Relaxed structures from a DFT study of C on Sb's site at the Sb core of the 30° Shockley partial in AlSb (F-43m)

They can include metastable forms and reference structures, such as a clean host or a free molecule. Learned potentials proposed many of the starting structures, and made any amorphous part.

The defect in the dipole's cell (Al288CSb287, charge -3), relaxed in r2SCAN:
576
Lattice="23.3494 -21.4254 1.0394 22.1577 21.4254 -0.9375 0 0 17.4789" pbc="T T T"
Sb 13.618 10.227 -0.404
Al 16.158 11.114 -0.266
Al 31.308 11.178 -0.332
Sb 18.733 6.667 -0.217
Sb 26.316 6.667 -0.181
Al 21.26 7.553 -0.179
Al 28.831 7.566 -0.239
Sb 21.244 10.23 -0.193
Sb 28.806 10.236 -0.242
Al 23.772 11.123 -0.187
Sb 16.188 13.8 -0.235
Al 18.73 14.686 -0.153
Al 26.314 14.698 -0.187
Al 26.381 3.993 -0.122
Sb 23.786 13.798 -0.148
Sb 18.8 17.364 -0.058
Sb 26.413 17.369 -0.128
Al 16.48 0.42 0.027
Al 23.997 0.421 0.037
Al 21.344 18.266 -0.028
Sb 14.011 -0.498 0.087
Sb 11.633 -4.112 0.309
Al 14.105 -3.183 0.261
Al 29.263 -3.127 0.251
Sb 31.915 -7.577 0.419
Sb 34.468 -3.918 0.416
Al 11.7 -6.745 0.459
Al 34.448 -6.627 0.522
Sb 9.161 -7.6 0.624
Al 6.808 -3.16 0.702
Al 37.033 -3.071 0.913
Sb 6.811 -0.478 0.93
Al 4.336 0.432 1.011
Sb 44.865 -0.477 1.193
Al 42.38 0.44 1.248
Sb 4.643 3.102 1.314
Sb 37.195 -0.408 1.371
Al 7.238 3.915 1.387
Sb 7.262 6.622 1.487
Al 37.574 4.098 1.616
Sb 37.609 6.764 1.654
Al 9.806 7.511 1.688
Sb 10.302 -0.61 1.818
Sb 12.444 3.03 1.83
Sb 35.07 3.262 1.809
Al 32.587 7.638 1.804
Sb 32.57 10.295 1.829
Al 12.349 11.152 1.757
Al 14.955 3.974 1.949
Sb 14.915 6.661 1.864
Sb 30.097 6.682 1.938
Sb 17.44 10.235 1.932
Al 30.156 4.006 2.002
Sb 22.531 6.663 2.014
Al 17.447 7.552 1.955
Al 25.051 7.554 2.005
Sb 25.026 10.227 1.996
Al 19.974 11.122 1.99
Al 27.546 11.124 1.951
Sb 19.999 13.801 2.031
Sb 27.55 13.791 1.986
Al 22.535 14.694 2.048
Sb 32.742 -0.458 2.117
Sb 20.073 3.102 2.063
Sb 27.651 3.102 2.067
Al 22.592 3.987 2.077
Sb 22.618 17.369 2.133
Al 25.165 18.27 2.093
Sb 25.295 -0.469 2.22
Al 12.68 0.364 2.237
Al 20.212 0.429 2.226
Al 27.805 0.428 2.18
Sb 17.709 -0.46 2.259
Sb 20.397 -18.305 2.399
Al 22.923 -17.404 2.365
Sb 22.994 -14.726 2.446
Al 22.981 -6.698 2.447
Sb 22.898 -4.024 2.363
Al 17.839 -3.134 2.388
Al 25.425 -3.143 2.374
Al 17.971 -13.805 2.508
Al 25.526 -13.839 2.458
Sb 25.549 -11.159 2.485
Sb 17.971 -11.138 2.535
Al 20.488 -10.252 2.484
Al 28.086 -10.28 2.531
Sb 20.462 -7.58 2.464
Sb 28.075 -7.598 2.499
Al 15.41 -6.693 2.541
Sb 15.342 -4.027 2.481
Sb 30.561 -4.022 2.478
Al 10.409 -3.135 2.547
Al 33.089 -3.084 2.53
Al 30.608 -6.702 2.579
Al 35.054 0.722 2.618
Sb 33.173 -11.207 2.683
Al 12.927 -10.233 2.661
Sb 12.898 -7.572 2.686
Sb 35.721 -7.57 2.739
Al 7.91 -6.738 2.834
Sb 7.937 -4.087 2.9
Al 38.272 -6.712 2.98
Sb 38.335 -4.03 3.074
Al 8.238 0.38 3.111
Al 40.903 -3.152 3.179
Sb 3.12 -0.471 3.217
Al 0.624 0.435 3.292
Sb 41.14 -0.479 3.416
Al 38.648 0.404 3.514
Sb 8.508 3.045 3.599
Sb 38.796 3.111 3.752
Al 11.083 3.883 3.942
Sb 11.081 6.597 3.909
Al 36.359 7.649 3.863
Al 33.867 4.189 4.004
Sb 33.827 6.828 3.996
Al 13.612 7.534 4.025
Sb 13.621 10.235 3.969
Al 31.319 11.159 4.04
Al 28.835 7.574 4.129
Sb 28.807 10.244 4.128
Al 16.16 11.126 4.107
Sb 16.188 13.814 4.139
Sb 16.257 3.095 4.173
Sb 31.425 3.106 4.174
Al 18.781 3.985 4.23
Al 26.381 3.992 4.247
Sb 18.728 6.664 4.156
Sb 26.322 6.667 4.189
Al 21.256 7.551 4.193
Sb 21.242 10.229 4.178
Al 23.769 11.123 4.186
Sb 23.79 13.798 4.224
Al 18.734 14.694 4.22
Al 26.319 14.694 4.192
Al 31.519 0.409 4.325
Sb 23.87 3.098 4.273
Sb 18.813 17.372 4.321
Sb 26.381 17.368 4.274
Al 21.369 18.269 4.343
Sb 21.508 -0.464 4.412
Sb 29.02 -0.469 4.406
Al 16.399 0.423 4.425
Al 24.015 0.425 4.392
Sb 24.182 -18.308 4.534
Al 26.731 -17.417 4.544
Al 21.63 -3.137 4.548
Sb 13.898 -0.479 4.501
Al 19.147 -17.405 4.602
Sb 26.795 -14.734 4.637
Al 21.734 -13.832 4.638
Sb 24.257 -7.591 4.641
Al 19.193 -6.692 4.65
Sb 19.12 -4.021 4.581
Sb 26.714 -4.036 4.584
Al 29.243 -3.134 4.626
Sb 19.213 -14.726 4.676
Al 29.345 -13.867 4.699
Sb 21.749 -11.154 4.666
Sb 29.369 -11.173 4.723
Al 24.276 -10.269 4.665
Al 16.711 -10.243 4.73
Sb 16.682 -7.579 4.717
Al 26.786 -6.712 4.669
Al 14.067 -3.144 4.668
Sb 14.193 -11.117 4.829
Al 31.909 -10.277 4.844
Sb 31.92 -7.576 4.788
Sb 34.484 -3.917 4.78
Al 11.633 -6.637 4.876
Al 34.454 -6.627 4.889
Sb 11.554 -3.963 4.875
Sb 9.147 -7.607 5.015
Al 6.753 -3.155 5.139
Al 35.108 0.723 5.234
Al 37.07 -3.105 5.26
Sb 6.935 -0.48 5.295
Al 4.442 0.434 5.392
Sb 44.855 -0.471 5.567
Al 42.35 0.436 5.643
Sb 37.418 -0.476 5.719
Sb 4.645 3.112 5.685
Al 7.211 3.981 5.76
Sb 7.255 6.668 5.86
Al 37.599 4.101 5.957
Sb 37.617 6.766 6.028
Sb 35.112 3.24 6.134
Al 9.807 7.521 6.063
Al 12.35 11.155 6.129
Sb 12.406 3.018 6.198
Sb 14.904 6.646 6.238
Al 32.582 7.646 6.21
Sb 32.568 10.3 6.221
Al 14.931 3.954 6.325
Al 30.147 4.01 6.341
Sb 30.092 6.686 6.308
Al 17.438 7.543 6.327
Sb 17.436 10.227 6.301
Al 27.547 11.124 6.328
Sb 20.073 3.099 6.433
Sb 27.644 3.101 6.437
Al 22.592 3.986 6.449
Sb 22.531 6.662 6.384
Al 25.052 7.554 6.374
Sb 25.027 10.227 6.367
Al 19.972 11.116 6.361
Sb 20.001 13.795 6.399
Sb 27.552 13.793 6.37
Al 22.536 14.692 6.42
Sb 32.956 -0.396 6.471
Sb 22.626 17.367 6.515
Al 25.173 18.271 6.503
Sb 17.72 -0.468 6.606
Sb 25.27 -0.475 6.599
Al 20.221 0.425 6.579
Al 27.767 0.427 6.575
Al 22.927 -17.409 6.732
Al 12.595 0.357 6.703
Sb 20.395 -18.307 6.77
Sb 22.996 -14.729 6.812
Al 25.53 -13.84 6.824
Sb 20.463 -7.582 6.836
Al 22.982 -6.701 6.819
Sb 22.899 -4.028 6.754
Sb 30.585 -4 6.84
Al 17.836 -3.14 6.764
Al 25.423 -3.147 6.754
Al 17.977 -13.801 6.874
Sb 25.554 -11.158 6.851
Sb 17.973 -11.135 6.905
Al 20.49 -10.253 6.856
Al 28.092 -10.278 6.899
Sb 28.085 -7.592 6.867
Al 15.411 -6.697 6.907
Al 30.619 -6.687 6.945
Sb 15.337 -4.034 6.856
Al 33.119 -3.049 6.886
Al 12.926 -10.231 7.027
Sb 12.896 -7.57 7.035
Sb 33.174 -11.2 7.056
Sb 35.719 -7.567 7.112
Al 7.913 -6.733 7.236
Sb 7.938 -4.077 7.315
Al 10.427 -3.126 7.255
Al 38.267 -6.707 7.36
Sb 38.319 -4.022 7.465
Al 40.886 -3.142 7.55
Al 8.142 0.415 7.544
Sb 3.153 -0.467 7.568
Al 0.655 0.436 7.639
Sb 41.057 -0.462 7.816
Sb 10.493 -0.588 7.963
Al 38.553 0.476 7.96
Sb 8.46 3.077 7.961
Sb 38.785 3.153 8.131
Al 36.355 7.655 8.236
Al 11.05 3.864 8.314
Al 33.865 4.068 8.349
Sb 11.07 6.583 8.284
Sb 13.616 10.224 8.339
Sb 33.853 6.739 8.358
Al 13.601 7.52 8.398
Al 31.307 11.175 8.417
Sb 16.256 3.073 8.541
Sb 31.39 3.135 8.534
Sb 18.726 6.66 8.526
Al 28.83 7.564 8.502
Sb 28.805 10.233 8.502
Al 16.156 11.112 8.476
Sb 16.189 13.798 8.505
Al 31.601 0.47 8.615
Sb 23.87 3.093 8.644
Al 18.775 3.98 8.599
Al 26.382 3.992 8.619
Sb 26.316 6.665 8.56
Al 21.255 7.55 8.563
Sb 21.241 10.228 8.55
Al 23.77 11.122 8.558
Sb 23.786 13.799 8.599
Al 18.731 14.685 8.583
Al 26.314 14.699 8.572
Sb 29.094 -0.459 8.742
Sb 18.804 17.363 8.676
Sb 26.418 17.371 8.68
Al 21.35 18.266 8.704
Sb 21.502 -0.472 8.776
Al 16.48 0.4 8.809
Al 24.003 0.419 8.767
Sb 24.185 -18.307 8.904
Al 26.73 -17.416 8.918
Al 21.6 -3.145 8.929
Sb 14.005 -0.512 8.88
Al 19.151 -17.399 8.974
Sb 19.215 -14.721 9.045
Sb 26.795 -14.733 9.008
Al 21.738 -13.833 9.006
Sb 21.756 -11.155 9.034
Al 24.282 -10.268 9.033
Sb 24.264 -7.59 9.009
Al 19.185 -6.697 9.019
Al 26.794 -6.709 9.037
Sb 19.078 -4.028 8.977
Sb 26.735 -4.03 8.952
Al 29.263 -3.128 8.989
Al 29.341 -13.859 9.083
Sb 29.366 -11.168 9.1
Al 16.703 -10.251 9.099
Sb 16.678 -7.589 9.083
Al 14.088 -3.192 9.081
Sb 14.174 -11.097 9.216
Al 31.906 -10.274 9.216
Sb 31.915 -7.573 9.159
Sb 34.468 -3.916 9.153
Al 11.697 -6.744 9.294
Al 34.448 -6.624 9.261
Sb 9.159 -7.604 9.406
Sb 11.623 -4.113 9.445
Al 6.812 -3.154 9.575
Al 37.034 -3.07 9.647
Sb 6.832 -0.468 9.71
Al 4.356 0.434 9.81
Sb 44.881 -0.475 9.905
Al 42.392 0.44 9.971
Sb 37.194 -0.407 10.104
Sb 4.627 3.111 10.069
Al 7.2 3.968 10.15
Sb 7.249 6.658 10.245
Al 37.578 4.089 10.353
Sb 37.616 6.753 10.395
Al 9.8 7.518 10.434
Sb 35.071 3.26 10.547
Al 32.59 7.643 10.548
Al 12.347 11.153 10.497
Sb 12.382 2.962 10.56
Sb 14.892 6.613 10.606
Sb 32.577 10.3 10.575
Al 14.914 3.911 10.69
Al 30.158 4.01 10.743
Sb 30.1 6.686 10.679
Al 17.425 7.524 10.697
Al 25.05 7.551 10.747
Sb 17.426 10.212 10.673
Sb 25.026 10.222 10.739
Al 19.961 11.107 10.731
Al 27.547 11.117 10.699
Sb 27.542 13.779 10.741
Sb 20.072 3.089 10.8
Sb 27.654 3.104 10.807
Al 22.589 3.983 10.817
Sb 22.529 6.657 10.754
Sb 19.985 13.788 10.771
Al 22.518 14.685 10.79
Sb 32.74 -0.458 10.857
Al 27.808 0.429 10.918
Sb 22.583 17.361 10.881
Al 25.12 18.264 10.86
Sb 17.776 -0.494 10.982
Sb 25.3 -0.47 10.955
Al 20.256 0.418 10.959
Sb 20.402 -18.305 11.136
Al 22.929 -17.406 11.101
Sb 22.915 -4.028 11.111
Al 25.437 -3.143 11.116
Al 12.63 0.295 11.058
Sb 22.997 -14.727 11.182
Al 17.974 -13.805 11.245
Al 25.529 -13.84 11.195
Sb 25.55 -11.16 11.223
Al 20.493 -10.256 11.221
Sb 20.466 -7.585 11.203
Sb 28.075 -7.6 11.241
Al 22.984 -6.702 11.186
Sb 30.563 -4.021 11.217
Al 17.773 -3.164 11.174
Sb 17.975 -11.138 11.272
Al 28.087 -10.283 11.277
Al 15.405 -6.703 11.27
Al 30.607 -6.702 11.319
Sb 15.252 -4.051 11.324
Al 33.091 -3.084 11.269
Sb 33.17 -11.202 11.427
Al 12.924 -10.206 11.439
Al 35.054 0.72 11.355
Sb 35.72 -7.569 11.478
Sb 12.895 -7.544 11.512
Al 7.897 -6.748 11.624
Al 38.27 -6.712 11.718
Sb 8.035 -4.106 11.74
Sb 38.331 -4.03 11.809
Al 40.897 -3.153 11.91
Al 10.686 -3.528 12.006
Sb 3.068 -0.475 11.964
Al 0.586 0.44 12.028
Al 8.039 0.363 11.965
Sb 41.143 -0.48 12.139
Sb 10.408 -0.817 12.153
Al 38.649 0.4 12.244
Sb 8.483 3.023 12.333
Sb 38.799 3.104 12.489
Sb 11.071 6.576 12.649
Al 36.364 7.635 12.601
Al 11.07 3.857 12.68
Al 33.868 4.186 12.744
Sb 33.83 6.824 12.736
Sb 13.613 10.223 12.706
Al 13.603 7.518 12.76
Al 16.152 11.117 12.845
Al 31.369 11.235 12.779
Sb 16.233 3.014 12.904
Sb 31.426 3.107 12.914
Sb 18.714 6.632 12.892
Sb 26.338 6.683 12.927
Al 21.242 7.532 12.93
Al 28.854 7.604 12.868
Sb 21.23 10.211 12.917
Sb 28.85 10.282 12.867
Al 23.757 11.108 12.925
Sb 16.178 13.805 12.877
Al 26.293 14.678 12.936
Sb 23.879 3.103 13.01
Al 18.755 3.945 12.962
Al 26.389 4.004 12.986
Sb 23.768 13.783 12.965
Al 18.721 14.687 12.958
Sb 26.345 17.348 13.021
Sb 29.019 -0.468 13.148
Al 16.461 0.324 13.14
Al 24.034 0.428 13.133
Al 31.518 0.409 13.066
Sb 18.785 17.366 13.059
Al 21.33 18.268 13.081
Sb 14.015 -0.691 13.18
Sb 21.533 -0.466 13.154
Sb 24.17 -18.305 13.281
Al 19.147 -17.405 13.338
Al 26.718 -17.412 13.298
Sb 19.127 -4.035 13.318
Sb 26.723 -4.035 13.326
Al 21.635 -3.139 13.286
Sb 19.214 -14.726 13.414
Sb 26.788 -14.73 13.383
Al 21.735 -13.833 13.375
Sb 21.751 -11.155 13.405
Al 24.277 -10.27 13.405
Sb 24.258 -7.593 13.381
Al 19.191 -6.705 13.39
Al 26.787 -6.712 13.41
Al 29.25 -3.132 13.367
Al 29.34 -13.869 13.466
Sb 29.367 -11.175 13.476
Al 16.718 -10.244 13.469
Sb 16.682 -7.584 13.455
Sb 31.919 -7.575 13.529
Sb 34.484 -3.917 13.519
Al 13.568 -3.442 13.451
Sb 14.208 -11.137 13.568
Al 31.906 -10.276 13.588
Al 34.453 -6.627 13.628
Al 11.702 -6.22 13.612
C 11.7 -4.218 13.597
Sb 9.27 -7.516 13.753
Al 6.715 -3.192 13.895
Al 37.07 -3.106 13.999
Al 35.111 0.719 13.971
Sb 6.75 -0.501 14.121
Al 4.304 0.445 14.171
Sb 44.819 -0.472 14.301
Al 42.324 0.438 14.378
Sb 4.631 3.111 14.437
Sb 37.424 -0.476 14.456
Al 7.226 3.92 14.531
Sb 7.257 6.623 14.616
Al 37.602 4.091 14.695
Sb 37.624 6.754 14.765
Al 9.802 7.506 14.804
Sb 12.439 3.013 14.925
Sb 35.114 3.236 14.872
Al 32.584 7.651 14.945
Al 12.346 11.15 14.866
Sb 14.91 6.644 14.969
Sb 30.095 6.691 15.046
Sb 17.433 10.222 15.038
Sb 32.574 10.305 14.955
Sb 10.486 -0.826 15.1
Al 14.955 3.954 15.05
Al 30.148 4.015 15.079
Sb 22.532 6.659 15.12
Al 17.441 7.54 15.061
Al 25.053 7.554 15.11
Sb 25.031 10.226 15.102
Al 19.966 11.11 15.099
Al 27.553 11.126 15.058
Sb 19.988 13.788 15.138
Sb 27.556 13.79 15.098
Sb 32.958 -0.397 15.21
Sb 20.073 3.092 15.166
Sb 27.646 3.105 15.176
Al 22.592 3.984 15.183
Al 22.519 14.682 15.158
Sb 22.579 17.357 15.248
Al 25.111 18.26 15.222
Al 10.749 -3.528 15.255
Sb 17.758 -0.482 15.346
Sb 25.272 -0.472 15.347
Al 12.831 0.365 15.302
Al 20.248 0.42 15.321
Al 27.768 0.43 15.318
Al 17.775 -3.154 15.449
Sb 20.385 -18.306 15.511
Al 22.914 -17.404 15.476
Sb 15.26 -4.06 15.504
Sb 22.91 -4.028 15.487
Al 25.431 -3.143 15.491
Sb 22.99 -14.725 15.554
Al 17.979 -13.802 15.613
Al 25.524 -13.837 15.568
Sb 25.551 -11.156 15.594
Sb 17.977 -11.136 15.646
Al 20.493 -10.255 15.597
Al 28.089 -10.275 15.646
Sb 20.464 -7.585 15.579
Sb 28.084 -7.59 15.61
Al 22.981 -6.702 15.559
Sb 30.587 -4 15.582
Al 33.121 -3.049 15.627
Al 12.92 -10.206 15.726
Sb 12.884 -7.543 15.684
Al 15.406 -6.712 15.655
Al 30.619 -6.686 15.687
Sb 33.17 -11.211 15.795
Sb 35.715 -7.572 15.851
Al 7.912 -6.723 15.924
Sb 8.097 -4.082 15.954
Al 38.263 -6.71 16.1
Sb 38.311 -4.025 16.208
Al 40.876 -3.143 16.295
Sb 3.045 -0.481 16.321
Al 8.257 0.275 16.262
Al 0.58 0.446 16.388
Sb 41.052 -0.463 16.563
Al 38.549 0.475 16.704
Sb 8.546 2.967 16.696
Sb 38.781 3.152 16.876
Sb 11.082 6.577 17.016
Al 36.355 7.655 16.96
Al 11.101 3.859 17.057
Al 33.866 4.068 17.087
Sb 33.853 6.739 17.092
Al 13.611 7.525 17.129
Sb 16.269 3.092 17.276
Sb 31.391 3.135 17.272
Al 18.788 3.988 17.333
Al 31.603 0.47 17.354
Sb 23.868 3.095 17.382
Sb 21.492 -0.468 17.535
Sb 29.096 -0.457 17.484
Sb 24.172 -18.302 17.646
Al 21.595 -3.142 17.644
Al 19.146 -17.398 17.717
Al 26.721 -17.411 17.664
Sb 26.789 -14.73 17.75
Al 21.734 -13.831 17.749
Sb 19.071 -4.024 17.66
Sb 26.733 -4.027 17.693
Sb 19.212 -14.72 17.787
Al 29.342 -13.872 17.824
Sb 21.754 -11.153 17.778
Sb 29.367 -11.177 17.839
Al 16.703 -10.252 17.839
Al 24.279 -10.266 17.776
Sb 16.677 -7.589 17.832
Sb 24.263 -7.589 17.751
Al 19.182 -6.693 17.758
Al 26.792 -6.705 17.777
Sb 14.173 -11.097 17.916
Al 31.905 -10.278 17.954
